formula; system; theory; remark; harmonic wavenumber of the guest with the glass held still (highest mode) [cm-1]; harmonic wavenumber of the guest with the glass held still (2nd highest mode) [cm-1]; harmonic wavenumber of the guest with the glass held still (3rd highest mode) [cm-1]; harmonic wavenumber of the guest with the glass held still (4th highest mode) [cm-1]; harmonic wavenumber of the guest with the glass held still (5th highest mode) [cm-1]; harmonic wavenumber of the guest with the glass held still (6th highest mode) [cm-1]
non-crystalline SiO2; one H2O molecule, saddle point at a single cell's diffusion bottleneck, whose center is 1.96 Å from the closest atom of the guest-free glass, closest contact d(O–Si) = 2.01 Å; r2SCAN+rVV10; "a learned potential made the glass; what the saddle joins is unconfirmed; the barrier is only a lower bound for its path"; 3830; 3720; 1580; 770; 550; 360